According to RS-DDH, an indium substitutional on sulfur (site 1 of 3) in monoclinic HfS3 (P2_1/m) (doped with 4.17% indium) (remark: doubtful: the step to a band edge, which was taken from another method's bands, may not hold here) has a calculated gap between the highest occupied and lowest unoccupied levels of 0.000 eV.
According to GGA-PBEsol, an iron substitutional on tungsten in tetragonal WO3 (P4/nmm) (doped with 12.5% iron) (remark: doubtful: the cell isn't fully relaxed) has a calculated gap between the highest occupied and lowest unoccupied levels of 0.000 eV.